Within rVV10, RhCoO₄ (space group P2/m) (remark: doubtful: the cell and its end members may not have kept one structure) is found to have a CoO₂–RhO₂ mixing energy (R-3m endmembers as reference) of 19.32 meV per atom.